Calculated properties

r²SCAN+D3(BJ)-ATM predicts that Sn substituting for Bi (site 1 of 2) in BiO2 (Pnna) (1 in 16) has a substitution energy E_sub of 0.21 eV. r2SCAN meta-GGA gives a Ba atom occupying a K lattice site in V3KO8 (P2_1/m) (1 of 4 replaced) a substitution energy E_sub of -3.21 eV. MACE-MPA-0 (machine-learned potential) predicts that a Ta atom occupying a Zn lattice site in kesterite-type SnZnCu2S4 (1 of 5 replaced) has a substitution energy E_sub of 0.90 eV. SevenNet-l3i5 (machine-learned potential) gives As substituting for S in PtRh2S4 (I41/amd) (1 in 16) (remark: doubtful) a substitution energy E_sub of 0.23 eV. HSE06 hybrid DFT gives Na substituting for Cu in B2 PdCu (Pm-3m) (1 in 16) a substitution energy E_sub of 0.49 eV. r²SCAN+SOC predicts that an As atom occupying a N lattice site (next to 3 In, 2 Sc and 1 Y) in InScY2N4 (Pmm2) (1 of 16 replaced) (remark: doubtful: it includes the strain energy of another functional's geometry) has a substitution energy E_sub of 2.46 eV. r²SCAN+SOC gives a Ga atom occupying a B lattice site in Al2InBP4 (C2) (1 of 6 replaced) a substitution energy E_sub of -2.28 eV. LAK gives O substituting for N (site 2 of 6) in In2AlN3 (P3m1) (1 in 18) (remark: doubtful: it includes the strain energy of another functional's geometry) a substitution energy E_sub of -2.20 eV. DFT (PBEsol) gives a Sn atom occupying an As lattice site (site 2 of 3) in Al2Ga5PAs6 (I-4m2) (1 of 12 replaced) (remark: doubtful) a substitution energy E_sub of 1.42 eV. r2SCAN meta-GGA gives Sc substituting for Ta (site 1 of 4) in Ta5Nb2MoC8 (C2/m) (1 in 10) (remark: doubtful) a substitution energy E_sub of -1.09 eV. HSE06 hybrid DFT predicts that a Mg atom occupying a Mo lattice site in A15 SnMo3 (Pm-3n) (1 of 24 replaced) has a substitution energy E_sub of 0.84 eV. r²SCAN+rVV10 gives a Hf atom occupying a Sc lattice site (site 2 of 3) in Sc5YN6 (P4/mmm) (1 of 20 replaced) (remark: doubtful) a substitution energy E_sub of -0.55 eV. vdW-DF-cx predicts that C substituting for N (site 2 of 4) in SnSi2N4 (Cc) (1 in 16) (remark: doubtful: it includes the strain energy of another functional's geometry) has a substitution energy E_sub of 3.12 eV. DFT (PBEsol) gives a Mn atom occupying a Ni lattice site in Ga4NiPd3 (R3) (1 of 4 replaced) a substitution energy E_sub of 0.82 eV. DFT (PBEsol) gives an In atom occupying an Au lattice site (site 1 of 2) in Au3Pd12Sb (P4/mmm) (1 of 6 replaced) (remark: doubtful) a substitution energy E_sub of -1.73 eV. DFT (PBEsol) predicts that a Sb atom occupying a Pt lattice site (11-fold site) in Pt2Si (P31m) (1 of 18 replaced) has a substitution energy E_sub of 1.99 eV. DFT (PBEsol) predicts that an Ag atom occupying a Pd lattice site (next to 8 Pd and 4 Ta) in Pd7Ta (C2/m) (1 of 28 replaced) (remark: doubtful) has a substitution energy E_sub of 1.08 eV. PET-OMat-S (machine-learned potential) predicts that an Ag atom occupying an Au lattice site (site 1 of 2) in In2Au (P31m) (1 of 9 replaced) has a substitution energy E_sub of 0.60 eV. DFT-LDA gives a Pd atom occupying a Ni lattice site in Al9Ni2Sr (P6/mmm) (1 of 12 replaced) (remark: doubtful: it includes the strain energy of another functional's geometry) a substitution energy E_sub of 0.02 eV. r²SCAN+SOC gives P substituting for As in Pb2AsI (R3m) (1 in 7) (remark: doubtful: it includes the strain energy of another functional's geometry) a substitution energy E_sub of 0.24 eV. DFT (PBEsol) predicts that a S atom occupying a C lattice site (next to 6 Ti) in NbTi3C2N2 (R3m) (1 of 8 replaced) has a substitution energy E_sub of -0.09 eV. SevenNet-l3i5 (machine-learned potential) gives a Cl atom occupying a S lattice site (site 4 of 4) in V2WTaS8 (P-6m2) (1 of 24 replaced) (remark: doubtful: it includes the strain energy of another functional's geometry) a substitution energy E_sub of 0.53 eV. HSE06 hybrid DFT gives a Pt atom occupying a Si lattice site in pyrite-type SiN2 (1 of 8 replaced) a substitution energy E_sub of 4.36 eV. LAK predicts that a Cd atom occupying an In lattice site (site 1 of 3) in Ga2In3P5 (Cm) (1 of 9 replaced) (remark: doubtful: it includes the strain energy of another functional's geometry) has a substitution energy E_sub of 1.40 eV.